NaAgGa$_{2}$O$_{4}$ (space group R$\bar{3}$m, No. 166), (1+1) SL | HSE06 | theoretical band gap: 1.49 eV
pyrite-type SiN$_{2}$, +0.5% [110] uniaxial strain | r2SCAN | frequency of the lowest Γ-point optical mode (negative values denote imaginary frequencies): 416.4 cm^-1 | average electronic part of the relative permittivity: 5.215 | direction-averaged n(0): 2.284
Hf$_{2}$Zr$_{2}$CN$_{3}$ (space group P3m1, No. 156) | PBEsol | B$_{0}$: 259 GPa
CdZn$_{4}$Al$_{2}$ (space group C2/m, No. 12) | PBEsol | frequency of the lowest Γ-point optical mode (negative values denote imaginary frequencies): 40.16 cm^-1 | λ$_{ep}$: 0.689 | electronic MFP λ$_{e}$ (T = 300 K): 8.398 nm
2H delafossite YCuO$_{2}$, +0.5% equibiaxial strain in (0001) | BLYP | theoretical minimum direct energy gap: 2.700 eV
GaCl$_{2}$I (space group C2/m, No. 12), pressure: 4.5 GPa | rVV10 (remark: without LO-TO splitting) | highest optical phonon frequency at Γ: 397 cm^-1
BaYB$_{2}$O$_{6}$ (space group R$\bar{3}$, No. 148) | SevenNet-0 (machine-learned potential) (remark: without LO-TO splitting) | highest optical phonon frequency at Γ: 1074 cm^-1
FeSi2 (space group Fm-3m), -0.5% biaxial strain in the (111) plane | r2SCAN (remark: without LO-TO splitting) | highest optical phonon frequency at Γ: 329 cm^-1
NbTiGe (space group I4/mmm, No. 139) | SevenNet-l3i5 (machine-learned potential) | volume: 16.4 Å^3/atom
Ti$_{3}$Zn (space group I4/mmm, No. 139) | MS2 | DOS within ~0.2 eV of E$_{F}$: 1.006 states/eV per atom | average v$_{F}$: 2.023 10⁵ m/s
Zr$_{2}$WS$_{2}$Se$_{4}$ (space group P3m1, No. 156) | r2SCAN+rVV10 | volume: 22.9 Å^3/atom
OF$_{2}$ (space group I4$_{1}$/amd, No. 141) | r2SCAN+D3(BJ) (remark: doubtful: two programs disagree under rVV10) | theoretical minimum direct energy gap: 3.694 eV
WZrS$_{2}$Se$_{2}$ (space group P3m1, No. 156), +0.8% equibiaxial strain in (0001) | BEEF-vdW | DOS within ~0.2 eV of E$_{F}$: 0.294 states/eV per atom | strain energy: 1.616 meV per atom | mean in-plane stress (negative in compression): 1.427 GPa
HfN2O6F2 (space group P-3m1) | SevenNet-l3i5+D3(BJ) (machine-learned potential) (remark: doubtful: it relaxed to a cell whose proportions differ from the given one's by over 8%) | E$_{form}$: -1.09 eV per atom
Zr$_{2}$NbC$_{2}$N (space group I4/mmm, No. 139) | r2SCAN | crystallographic density D$_{x}$: 7.109 g/cm^3 | average nearest-neighbor distance: 2.238 Å | length of lattice vector a: 3.266 Å | c-axis length: 13.72 Å | ⟨d$_{NN}$⟩ (Nb site, 6-fold coordination): 2.278 Å
TlBiS$_{2}$ (space group R$\bar{3}$m, No. 166), pressure: 1 GPa | r2SCANh | theoretical band gap: 1.00 eV [observed: TlBiS2 (R-3m) at ambient pressure: band gap 0.4 eV]